Task: estimate the PBEsol ΔSCF on r²SCAN+rVV10 geometries result for a surface Ru atom (bonded to 2 H and 9 Ru, and to F of the adsorbate; level with the adsorbate-free surface's top heavy atom) beside reacted ClF3 (split into ClF2 (on Ru) and F (on Ru)) on H-covered Ru(0001) (θ = 1 ML, fcc sites) (coverage 0.99 × 10¹⁴ cm⁻²) (remark: its lab check passed, but had no case like this; other products may be lower).
Answer: core-level Ru 3d5/2 binding energy (from the Fermi level, calibrated to one measured line) 280.06 eV and core-level Ru 3d5/2 binding-energy shift (relative to the substrate's own line) 0.06 eV